Simulation summary

Boltzmann equation in PET-MAD, on a structure that the potential relaxed and DFT didn't gives ordered GaSe0.75S0.25 in P2_1/m, #11 (temperature: 300) a coherence fraction κ_C/κ_L at 300 K (MLIP, BTE) of 0.00 %, a τ_4ph⁻¹/τ_tot⁻¹ for heat-carrying phonons at T = 300 K (machine-learned potential, Boltzmann equation) of 7.0 %, a phonon mean-free-path at a normalised accumulated thermal conductivity of 0.5 at 300 K (Peierls–Boltzmann equation, ML interatomic potential) of 139.7 nm, a κ_L along a at 300 K (MLIP, BTE) of 23.58 W/m·K, a bb component of the lattice thermal conductivity tensor at 300 K (BTE with MLIP force constants) of 25.38 W/m·K and a c-axis phonon thermal conductivity κ_ph at T = 300 K (Boltzmann transport equation, MLFF) of 1.54 W/m·K.

Boltzmann equation in PET-MAD, on a structure that the potential relaxed and DFT didn't predicts that ordered Ga0.75Al0.25N in Pm, #6 (temperature: 300) has a coherence fraction κ_C/κ_L at 300 K (MLIP, BTE) of 0.00 %, a τ_4ph⁻¹/τ_tot⁻¹ for heat-carrying phonons at T = 300 K (machine-learned potential, Boltzmann equation) of 3.0 %, a phonon mean-free-path at a normalised accumulated thermal conductivity of 0.5 at 300 K (Peierls–Boltzmann equation, ML interatomic potential) of 482.3 nm, a κ_L along a at 300 K (MLIP, BTE) of 112.39 W/m·K, a bb component of the lattice thermal conductivity tensor at 300 K (BTE with MLIP force constants) of 150.02 W/m·K and a c-axis phonon thermal conductivity κ_ph at T = 300 K (Boltzmann transport equation, MLFF) of 118.45 W/m·K.

Experimentally, ZnGa2O4 (Fd-3m) has a thermal conductivity of 22.1 W/(m K) (spinel, single crystal, 298 K) and a thermal conductivity of 22.13 W/(m K) (spinel, single crystal, 298 K). Boltzmann equation in PET-MAD, on a structure that the potential relaxed and DFT didn't gives ZnGa2O4 in Fd-3m (temperature: 300) a coherence fraction κ_C/κ_L at 300 K (MLIP, BTE) of 4.00 %, a τ_4ph⁻¹/τ_tot⁻¹ for heat-carrying phonons at T = 300 K (machine-learned potential, Boltzmann equation) of 4.0 %, a phonon mean-free-path at a normalised accumulated thermal conductivity of 0.5 at 300 K (Peierls–Boltzmann equation, ML interatomic potential) of 115.8 nm, a κ_L along a at 300 K (MLIP, BTE) of 21.15 W/m·K, a bb component of the lattice thermal conductivity tensor at 300 K (BTE with MLIP force constants) of 21.15 W/m·K and a c-axis phonon thermal conductivity κ_ph at T = 300 K (Boltzmann transport equation, MLFF) of 21.15 W/m·K.

Boltzmann equation in PET-MAD, on a structure that the potential relaxed and DFT didn't predicts that ordered Mg0.5Cd0.5Te in R3m, #160 (temperature: 300) has a coherence fraction κ_C/κ_L at 300 K (MLIP, BTE) of 0.78 %, a τ_4ph⁻¹/τ_tot⁻¹ for heat-carrying phonons at T = 300 K (machine-learned potential, Boltzmann equation) of 22.6 %, a phonon mean-free-path at a normalised accumulated thermal conductivity of 0.5 at 300 K (Peierls–Boltzmann equation, ML interatomic potential) of 101.7 nm, a κ_L along a at 300 K (MLIP, BTE) of 6.67 W/m·K, a bb component of the lattice thermal conductivity tensor at 300 K (BTE with MLIP force constants) of 6.67 W/m·K and a c-axis phonon thermal conductivity κ_ph at T = 300 K (Boltzmann transport equation, MLFF) of 5.81 W/m·K.

Boltzmann equation in PET-MAD, on a structure that the potential relaxed and DFT didn't predicts that Y2MgSe4 in Pnma, #62 (temperature: 300) has a coherence fraction κ_C/κ_L at 300 K (MLIP, BTE) of 8.03 %, a τ_4ph⁻¹/τ_tot⁻¹ for heat-carrying phonons at T = 300 K (machine-learned potential, Boltzmann equation) of 8.3 %, a phonon mean-free-path at a normalised accumulated thermal conductivity of 0.5 at 300 K (Peierls–Boltzmann equation, ML interatomic potential) of 48.2 nm, a κ_L along a at 300 K (MLIP, BTE) of 2.07 W/m·K, a bb component of the lattice thermal conductivity tensor at 300 K (BTE with MLIP force constants) of 3.01 W/m·K and a c-axis phonon thermal conductivity κ_ph at T = 300 K (Boltzmann transport equation, MLFF) of 2.98 W/m·K.

Boltzmann equation in PET-MAD, on a structure that the potential relaxed and DFT didn't gives NaGeHP2O8 in Pc, #7 (temperature: 300) a coherence fraction κ_C/κ_L at 300 K (MLIP, BTE) of 12.00 %, a τ_4ph⁻¹/τ_tot⁻¹ for heat-carrying phonons at T = 300 K (machine-learned potential, Boltzmann equation) of 12.0 %, a phonon mean-free-path at a normalised accumulated thermal conductivity of 0.5 at 300 K (Peierls–Boltzmann equation, ML interatomic potential) of 22.4 nm, a κ_L along a at 300 K (MLIP, BTE) of 5.33 W/m·K, a bb component of the lattice thermal conductivity tensor at 300 K (BTE with MLIP force constants) of 2.85 W/m·K and a c-axis phonon thermal conductivity κ_ph at T = 300 K (Boltzmann transport equation, MLFF) of 3.56 W/m·K.

Boltzmann equation in PET-MAD, on a structure that the potential relaxed and DFT didn't gives magnesium silicon phosphide in I-42d, #122 (temperature: 300) a coherence fraction κ_C/κ_L at 300 K (MLIP, BTE) of 0.94 %, a τ_4ph⁻¹/τ_tot⁻¹ for heat-carrying phonons at T = 300 K (machine-learned potential, Boltzmann equation) of 6.1 %, a phonon mean-free-path at a normalised accumulated thermal conductivity of 0.5 at 300 K (Peierls–Boltzmann equation, ML interatomic potential) of 200.0 nm, a κ_L along a at 300 K (MLIP, BTE) of 30.05 W/m·K, a bb component of the lattice thermal conductivity tensor at 300 K (BTE with MLIP force constants) of 30.05 W/m·K and a c-axis phonon thermal conductivity κ_ph at T = 300 K (Boltzmann transport equation, MLFF) of 28.57 W/m·K.

In the lab, AgGaSe2 (I-42d) shows a thermal conductivity of 1.1 W/(m K) (single crystal, in the basal plane) and a thermal conductivity of 1 W/(m K) (single crystal, along c). Boltzmann equation in PET-MAD, on a structure that the potential relaxed and DFT didn't gives chalcopyrite AGSe (temperature: 300) a coherence fraction κ_C/κ_L at 300 K (MLIP, BTE) of 12.80 %, a τ_4ph⁻¹/τ_tot⁻¹ for heat-carrying phonons at T = 300 K (machine-learned potential, Boltzmann equation) of 26.6 %, a phonon mean-free-path at a normalised accumulated thermal conductivity of 0.5 at 300 K (Peierls–Boltzmann equation, ML interatomic potential) of 10.2 nm, a κ_L along a at 300 K (MLIP, BTE) of 0.99 W/m·K, a bb component of the lattice thermal conductivity tensor at 300 K (BTE with MLIP force constants) of 0.99 W/m·K and a c-axis phonon thermal conductivity κ_ph at T = 300 K (Boltzmann transport equation, MLFF) of 0.81 W/m·K.

Boltzmann equation in PET-OMAD, on a structure that the potential relaxed and DFT didn't predicts that GeS2 in I-42d (temperature: 300) has a coherence fraction κ_C/κ_L at 300 K (MLIP, BTE) of 2.26 %, a τ_4ph⁻¹/τ_tot⁻¹ for heat-carrying phonons at T = 300 K (machine-learned potential, Boltzmann equation) of 17.7 %, a phonon mean-free-path at a normalised accumulated thermal conductivity of 0.5 at 300 K (Peierls–Boltzmann equation, ML interatomic potential) of 21.1 nm, a κ_L along a at 300 K (MLIP, BTE) of 3.62 W/m·K, a bb component of the lattice thermal conductivity tensor at 300 K (BTE with MLIP force constants) of 3.62 W/m·K and a c-axis phonon thermal conductivity κ_ph at T = 300 K (Boltzmann transport equation, MLFF) of 5.07 W/m·K.

Boltzmann equation in PET-MAD, on a structure that the potential relaxed and DFT didn't predicts that magnesium selenide in F-43m, #216 (temperature: 300, grain: 20) has a coherence fraction κ_C/κ_L at 300 K (MLIP, BTE) of 1.01 %, a τ_4ph⁻¹/τ_tot⁻¹ for heat-carrying phonons at T = 300 K (machine-learned potential, Boltzmann equation) of 15.4 %, a phonon mean-free-path at a normalised accumulated thermal conductivity of 0.5 at 300 K (Peierls–Boltzmann equation, ML interatomic potential) of 82.5 nm, a κ_L along a at 300 K (MLIP, BTE) of 24.72 W/m·K, a bb component of the lattice thermal conductivity tensor at 300 K (BTE with MLIP force constants) of 24.72 W/m·K and a c-axis phonon thermal conductivity κ_ph at T = 300 K (Boltzmann transport equation, MLFF) of 24.72 W/m·K.

Boltzmann equation in PET-MAD, on a structure that the potential relaxed and DFT didn't predicts that magnesium silicon nitride in Pna2_1, #33 (temperature: 300) has a coherence fraction κ_C/κ_L at 300 K (MLIP, BTE) of 0.69 %, a τ_4ph⁻¹/τ_tot⁻¹ for heat-carrying phonons at T = 300 K (machine-learned potential, Boltzmann equation) of 2.1 %, a phonon mean-free-path at a normalised accumulated thermal conductivity of 0.5 at 300 K (Peierls–Boltzmann equation, ML interatomic potential) of 179.8 nm, a κ_L along a at 300 K (MLIP, BTE) of 46.25 W/m·K, a bb component of the lattice thermal conductivity tensor at 300 K (BTE with MLIP force constants) of 49.75 W/m·K and a c-axis phonon thermal conductivity κ_ph at T = 300 K (Boltzmann transport equation, MLFF) of 49.37 W/m·K.

Boltzmann equation in PET-MAD, on a structure that the potential relaxed and DFT didn't predicts that NaLuO2 in I41/amd (temperature: 300) has a coherence fraction κ_C/κ_L at 300 K (MLIP, BTE) of 4.75 %, a τ_4ph⁻¹/τ_tot⁻¹ for heat-carrying phonons at T = 300 K (machine-learned potential, Boltzmann equation) of 23.6 %, a phonon mean-free-path at a normalised accumulated thermal conductivity of 0.5 at 300 K (Peierls–Boltzmann equation, ML interatomic potential) of 107.8 nm, a κ_L along a at 300 K (MLIP, BTE) of 8.29 W/m·K, a bb component of the lattice thermal conductivity tensor at 300 K (BTE with MLIP force constants) of 8.29 W/m·K and a c-axis phonon thermal conductivity κ_ph at T = 300 K (Boltzmann transport equation, MLFF) of 7.10 W/m·K.

Boltzmann equation in PET-MAD, on a structure that the potential relaxed and DFT didn't gives Cu2BeGeTe4 in I-4, #82 (temperature: 300) a coherence fraction κ_C/κ_L at 300 K (MLIP, BTE) of 0.44 %, a τ_4ph⁻¹/τ_tot⁻¹ for heat-carrying phonons at T = 300 K (machine-learned potential, Boltzmann equation) of 13.5 %, a phonon mean-free-path at a normalised accumulated thermal conductivity of 0.5 at 300 K (Peierls–Boltzmann equation, ML interatomic potential) of 219.4 nm, a κ_L along a at 300 K (MLIP, BTE) of 13.22 W/m·K, a bb component of the lattice thermal conductivity tensor at 300 K (BTE with MLIP force constants) of 13.22 W/m·K and a c-axis phonon thermal conductivity κ_ph at T = 300 K (Boltzmann transport equation, MLFF) of 12.64 W/m·K.

Boltzmann equation in PET-MAD, on a structure that the potential relaxed and DFT didn't gives ordered Cd0.5Zn0.5S in I-42d, #122 (temperature: 300, grain: 20) a coherence fraction κ_C/κ_L at 300 K (MLIP, BTE) of 1.45 %, a τ_4ph⁻¹/τ_tot⁻¹ for heat-carrying phonons at T = 300 K (machine-learned potential, Boltzmann equation) of 21.3 %, a phonon mean-free-path at a normalised accumulated thermal conductivity of 0.5 at 300 K (Peierls–Boltzmann equation, ML interatomic potential) of 178.7 nm, a κ_L along a at 300 K (MLIP, BTE) of 9.90 W/m·K, a bb component of the lattice thermal conductivity tensor at 300 K (BTE with MLIP force constants) of 9.90 W/m·K and a c-axis phonon thermal conductivity κ_ph at T = 300 K (Boltzmann transport equation, MLFF) of 8.60 W/m·K.

Boltzmann equation in PET-MAD, on a structure that the potential relaxed and DFT didn't gives SrSnTeO6 in P312 (temperature: 300) a coherence fraction κ_C/κ_L at 300 K (MLIP, BTE) of 2.00 %, a τ_4ph⁻¹/τ_tot⁻¹ for heat-carrying phonons at T = 300 K (machine-learned potential, Boltzmann equation) of 5.0 %, a phonon mean-free-path at a normalised accumulated thermal conductivity of 0.5 at 300 K (Peierls–Boltzmann equation, ML interatomic potential) of 45.6 nm, a κ_L along a at 300 K (MLIP, BTE) of 10.89 W/m·K, a bb component of the lattice thermal conductivity tensor at 300 K (BTE with MLIP force constants) of 10.89 W/m·K and a c-axis phonon thermal conductivity κ_ph at T = 300 K (Boltzmann transport equation, MLFF) of 4.69 W/m·K.